Task: estimate the RPBE//rev-vdW-DF2 result for (CH3)2NNH2* → CH3N(CH2)NH2* + H* on Ru(0001) precovered with 2.0 CH2CHCHCH2/nm² (A = 1.02 nm²) (remark: any barrier to entering the layer is left out).
Answer: Ea,app (from the gas-phase reactant) 0.98 eV

Task: estimate the RPBE//rev-vdW-DF2 result for the decomposition of surface-bound HCOOH to surface-bound HCOO and H on Mo(321) with 10.8 coadsorbed F atoms per nm² (A = 1.11 nm²) (remark: any barrier to entering the layer is left out).
Answer: Ea,app (from the gas-phase reactant) 1.09 eV